DFT results

According to HSE06, interstitial C near the interface of SiO2 on 4H-SiC(1-100) (1.0 Å into the amorphous SiO2 from interface 1, bonded to 1 C + 1 O at charge +2, bonded to 1 O at charge -2) (remark: one site in one model) has a total spin moment in charge state +2 of 0.00 Bohr magnetons, a shortest bond length of the C atom, to O, charge state +2 of 1.131 Å and an atomic charge of C in the intrinsic atomic orbital basis, charge state +2 of 0.55 e.